formula; symmetry; system; method; average nearest-neighbor outward relaxation at the defect site [angstrom]; maximum atomic displacement in the host lattice [angstrom]
Mg14AlSn; Amm2; neutral antisite aluminum on the magnesium sublattice (site 2 of 7), 32-site supercell; r2SCAN; -0.031; 0.046
InAlAsSb; Pmmn; neutral antisite indium on the arsenic sublattice, 32-site supercell; PBEsol; 0.047; 0.216
Sn3GeSi2N8; R3m; neutral antisite tin on the silicon sublattice (4-fold site), 28-site supercell; r2SCAN; 0.182; 0.214
Ge10Si5C; P1; neutral germanium vacancy (site 4 of 10), 32-site supercell; r2SCAN; 0.103; 0.537
WMo3S2Te6; Cm; neutral tellurium vacancy (site 3 of 6), 24-site supercell; r²SCAN+rVV10; -0.067; 0.081
Mg3ZrIr4; P4/mmm; neutral Zr-on-Mg antisite (site 1 of 3), 32-atom cell; r2SCAN; 0.023; 0.038
Ca3Au8Si3; P-1; neutral gold vacancy (site 2 of 4), 28-site supercell; PBEsol; -0.032; 0.276
MgCd2S3; Cm; neutral S vacancy (site 2 of 6), 36-atom cell; r2SCAN; -0.112; 1.195
ordered Ge0.0625Si0.9375; R3; neutral silicon vacancy (site 6 of 7), 32-site supercell; r2SCAN; -0.372; 1.135
Ga6PAs2Sb3; Cm; neutral P-on-Sb antisite (site 1 of 3), 36-atom cell; r2SCAN; -0.192; 0.201
MnRuFeAl; R3m; neutral iron vacancy, 32-site supercell; PBEsol; -0.060; 0.088
Cs3AgF4; Immm; neutral silver vacancy, 32-site supercell; r2SCAN; 0.349; 0.350
Pb2SSe; Pmmm; neutral Se-on-Pb antisite (next to 6 Se), 24-atom cell; r2SCAN; -0.120; 0.398
Mo2Ir5Pt; Amm2; neutral Ir vacancy (site 2 of 3), 32-atom cell; r2SCAN; -0.039; 0.110
Ag2CuAl2; Imm2; neutral Ag-on-Al antisite (next to 2 Ag, 6 Al and 4 Cu), 35-atom cell; r2SCAN; 0.041; 0.144
SrCu2GeS4; P3_221; neutral sulfur vacancy (site 2 of 2), 24-site supercell; r2SCAN; 0.098; 0.429